Computed values

We ran HSE06 on the Mn_Mo defect (site 2 of 2) in Mo₂AlC in #160 (sublattice concentration 1/14) (remark: doubtful) and found that its substitution energy is 0.32 eV.

We ran LDA on the Si_Ag defect in chalcopyrite AgInS₂ in #122 (sublattice concentration 1/10) (remark: doubtful: it includes the strain energy of another functional's geometry) and found that its substitution energy is 1.78 eV.

When the Sn_Zn defect in Ti₄AuZnC₂ in #187 (sublattice concentration 1/4) is calculated with SevenNet-0 (machine-learned potential), the substitution energy is -0.83 eV.

When the S_O defect (next to 1 Zn) in Sr₂CoZnO₂Se₂ in #8 (sublattice concentration 1/8) is calculated with r2SCAN+rVV10, the substitution energy is 2.33 eV.

When the Zr_V defect in V₂MoIr in #225 (sublattice concentration 1/16) is calculated with PET-OMat-S (machine-learned potential), the substitution energy is 0.16 eV.

We ran MACE-MPA-0 (machine-learned potential) on the W_Zn defect in wurtzite ZnSe in #186 (sublattice concentration 1/18) and found that its substitution energy is 4.25 eV.

When Cu substituting for Pd in Nb2Pd in P4/nmm (1 in 8) is calculated with r2SCAN+D3(BJ)-ATM, the substitution energy is 0.80 eV.

We ran PBEsol on the Cu_Ta defect in monoclinic InTaO₄ (sublattice concentration 1/4) and found that its substitution energy is 12.05 eV.

We ran HSE06 on the Ca_K defect in KAuCdSe₂ in #2 (sublattice concentration 1/6) (remark: doubtful: it includes the strain energy of another functional's geometry) and found that its substitution energy is 0.51 eV.

We ran r2SCAN+SOC on the Nb_Sc defect in LaSc₂Ga₂ in #139 (sublattice concentration 1/10) (remark: doubtful: it includes the strain energy of another functional's geometry) and found that its substitution energy is 0.88 eV.

We ran r2SCAN on the Sr_Bi defect in Bi₂O₂Te in #139 (sublattice concentration 1/10) and found that its substitution energy is -4.12 eV.

When the As_Sn defect in Ba₅Ga₅Sn in #187 (sublattice concentration 1/4) is calculated with HSE06, the substitution energy is -0.86 eV.

We ran r2SCAN on Ni substituting for Ir in IrCoPt in I4mm (1 in 18) and found that its substitution energy is -0.19 eV.

When Li substituting for Mg (8-fold site) in Mg4Au5Cu in P4/mmm (1 in 16) is calculated with rev-vdW-DF2 (remark: doubtful: it includes the strain energy of another functional's geometry), the substitution energy is 0.02 eV.

We ran rev-vdW-DF2 on Al substituting for Pb (site 1 of 2) in PbCdSe2 in C2/m (1 in 12) (remark: doubtful: it includes the strain energy of another functional's geometry) and found that its substitution energy is 0.23 eV.

We ran PET-OMat-S (machine-learned potential) on the Cd_Ca defect in CaMgY₂Au₄ in #166 (sublattice concentration 1/4) and found that its substitution energy is 0.42 eV.

When the Ti_In defect (3-fold site) in In₃Se₄ in #166 (sublattice concentration 1/12) is calculated with rVV10 (remark: doubtful), the substitution energy is -1.14 eV.

When the Ag_Ca defect in CaSO₄ in #88 (sublattice concentration 1/8) is calculated with r2SCAN+D3(BJ), the substitution energy is 8.80 eV.

When the Cu_Ag defect in Ru₂NiAg in #65 (sublattice concentration 1/9) is calculated with PBEsol, the substitution energy is -0.93 eV.

We ran PET-OMAD-S (machine-learned potential) on Lu substituting for Nb (12-fold site) in Nb5Se4 in I4/m (1 in 15) and found that its substitution energy is 0.48 eV.

We ran WC on the Bi_Sb defect in Ba₂ScSbO₆ in #225 (sublattice concentration 1/4) (remark: doubtful: it includes the strain energy of another functional's geometry) and found that its substitution energy is 2.63 eV.

When the Ge_In defect in InAsS in #11 (sublattice concentration 1/8) is calculated with PBEsol, the substitution energy is 0.94 eV.

When Ga substituting for Al in rhombohedral LaAlO3 in R-3c (1 in 8) is calculated with PET-OMat-S+D3(BJ) (machine-learned potential), the substitution energy is 3.38 eV.

When Li substituting for W in hP12-WB2 in P63/mmc (1 in 16) is calculated with r2SCAN, the substitution energy is 0.37 eV.

When the Cl_Te defect in Zr₇Te in #225 (sublattice concentration 1/4) is calculated with LDA (remark: doubtful: it includes the strain energy of another functional's geometry), the substitution energy is 1.66 eV.

We ran r2SCAN+D3(BJ) on the Se_C defect (next to 3 Nb and 3 Ti) in TiNb₃C₂N₂ in #160 (sublattice concentration 1/8) (remark: doubtful) and found that its substitution energy is 2.62 eV.

When the Ge_Sn defect (site 2 of 2) in SnSi₃ in #156 (sublattice concentration 1/8) is calculated with PBEsol, the substitution energy is -0.39 eV.

When the Se_O defect (site 3 of 4) in Ti₆O₇ in #12 (sublattice concentration 1/14) is calculated with PBEsol, the substitution energy is 4.97 eV.

When the Si_Ga defect in TaPt₉Ga₂ in #123 (sublattice concentration 1/8) is calculated with SG4 (remark: doubtful: it includes the strain energy of another functional's geometry), the substitution energy is 0.29 eV.

We ran PBEsol on Zr substituting for Sr (9-fold site) in Sr5MgZn2 in Fmmm (1 in 20) and found that its substitution energy is 1.48 eV.

When the As_S defect (next to 3 Cd and 1 Mg) in Mg₂Cd₃HgS₆ in #8 (sublattice concentration 1/18) is calculated with BEEF-vdW (remark: doubtful: it includes the strain energy of another functional's geometry), the substitution energy is 2.63 eV.

When the Cu_Mg defect (next to 1 Mg, 3 Ru and 12 Zn) in Mg₃RuZn₈ in #156 (sublattice concentration 1/9) is calculated with SevenNet-0 (machine-learned potential), the substitution energy is 0.71 eV.